optPBE-vdW gives Pt5Y [F-43m, No. 216] a DOS near EF (about ±0.2 eV) of 0.929 states/eV per atom.